First-principles data

Formula; Symmetry; Case; Method; Remark; Result
α-alumina; -; aluminum vacancy paired with a calcium atom occupying an aluminum lattice site, global-minimum configuration found for each charge state; DFT-r2SCAN; not checked against measurements; "algebraically smallest eigenvalue of Pij, the elastic dipole tensor, in the -2 charge state with EF at the valence-band edge (positive if the crystal expands) 18.2 eV; median eigenvalue of Pij for q = -2 and EF = Ev (positive = lattice expansion) 23.5 eV; largest principal elastic dipole component, q = -2, Fermi level referenced to and set at the VBM (positive sign for lattice dilation) 36.5 eV"
wurtzite gallium nitride; P63mc; tin atom occupying a gallium lattice site paired with a fluorine atom occupying a nitrogen lattice site, global-minimum configuration found for each charge state; DD-r2SCAN; not checked against measurements; "algebraically smallest eigenvalue of Pij, the elastic dipole tensor, in the +1 charge state with EF at the valence-band edge (positive if the crystal expands) 11.3 eV; median eigenvalue of Pij for q = +1 and EF = Ev (positive = lattice expansion) 13.7 eV; largest principal elastic dipole component, q = +1, Fermi level referenced to and set at the VBM (positive sign for lattice dilation) 17.4 eV"
HfSiO4 (hafnium silicate); I41/amd; boron atom occupying a silicon lattice site paired with an aluminum atom occupying a silicon lattice site, global-minimum configuration found for each charge state; HSEsol; "the pair may not be bound; not checked against measurements"; "algebraically smallest eigenvalue of Pij, the elastic dipole tensor, in the -2 charge state with EF at the valence-band edge (positive if the crystal expands) -2.2 eV; median eigenvalue of Pij for q = -2 and EF = Ev (positive = lattice expansion) -2.0 eV; largest principal elastic dipole component, q = -2, Fermi level referenced to and set at the VBM (positive sign for lattice dilation) 1.1 eV"
c-silicon; -; silicon interstitial paired with a substitutional gold impurity, global-minimum configuration found for each charge state; DFT-HSE06; -; "algebraically smallest eigenvalue of Pij, the elastic dipole tensor, in the -1 charge state with EF at the valence-band edge (positive if the crystal expands) 5.4 eV; median eigenvalue of Pij for q = -1 and EF = Ev (positive = lattice expansion) 5.4 eV; largest principal elastic dipole component, q = -1, Fermi level referenced to and set at the VBM (positive sign for lattice dilation) 16.2 eV"
monoclinic ZrO2; P21/c; interstitial Fe, in the lowest form on its migration path; DFT-HSE06; "a rival form or path lies close; the supercell may bias an open shell's anisotropy; not checked against measurements"; "algebraically smallest eigenvalue of Pij, the elastic dipole tensor, in the +3 charge state with EF at the valence-band edge (positive if the crystal expands) 3.2 eV; median eigenvalue of Pij for q = +3 and EF = Ev (positive = lattice expansion) 12.5 eV; largest principal elastic dipole component, q = +3, Fermi level referenced to and set at the VBM (positive sign for lattice dilation) 17.2 eV"
4H-silicon carbide; -; carbon interstitial paired with a gallium atom occupying a silicon lattice site, global-minimum configuration found for each charge state; DFT-r2SCAN; not checked against measurements; "minimum principal component of the elastic dipole tensor for q = 0 (positive = expansive) 12.7 eV; intermediate eigenvalue of the elastic dipole tensor in charge state 0 (positive for lattice expansion) 16.2 eV; largest principal value of the elastic dipole tensor in charge state 0 (positive for lattice expansion) 34.7 eV"
HfO2 (hafnium oxide); Pca21; tantalum atom occupying a hafnium lattice site paired with a strontium atom occupying a hafnium lattice site, global-minimum configuration found for each charge state; DD-r2SCAN; not checked against measurements; "algebraically smallest eigenvalue of Pij, the elastic dipole tensor, in the -1 charge state with EF at the valence-band edge (positive if the crystal expands) 12.2 eV; median eigenvalue of Pij for q = -1 and EF = Ev (positive = lattice expansion) 13.7 eV; largest principal elastic dipole component, q = -1, Fermi level referenced to and set at the VBM (positive sign for lattice dilation) 21.9 eV"
α-quartz germanium dioxide; -; yttrium atom occupying a germanium lattice site paired with a phosphorus atom occupying a germanium lattice site, global-minimum configuration found for each charge state; DD-r2SCAN; not checked against measurements; "minimum principal component of the elastic dipole tensor for q = 0 (positive = expansive) -1.6 eV; intermediate eigenvalue of the elastic dipole tensor in charge state 0 (positive for lattice expansion) 3.6 eV; largest principal value of the elastic dipole tensor in charge state 0 (positive for lattice expansion) 9.6 eV"
rutile tin dioxide; -; antimony atom occupying a tin lattice site paired with an aluminum atom occupying a tin lattice site, global-minimum configuration found for each charge state; HSEsol; not checked against measurements; "minimum principal component of the elastic dipole tensor for q = 0 (positive = expansive) -19.2 eV; intermediate eigenvalue of the elastic dipole tensor in charge state 0 (positive for lattice expansion) -14.9 eV; largest principal value of the elastic dipole tensor in charge state 0 (positive for lattice expansion) -11.3 eV"
monoclinic gallium oxide; -; oxygen vacancy paired with a zinc atom occupying a gallium lattice site, global-minimum configuration found for each charge state; DFT-HSE06; not checked against measurements; "algebraically smallest eigenvalue of Pij, the elastic dipole tensor, in the -1 charge state with EF at the valence-band edge (positive if the crystal expands) -6.1 eV; median eigenvalue of Pij for q = -1 and EF = Ev (positive = lattice expansion) 2.0 eV; largest principal elastic dipole component, q = -1, Fermi level referenced to and set at the VBM (positive sign for lattice dilation) 3.2 eV"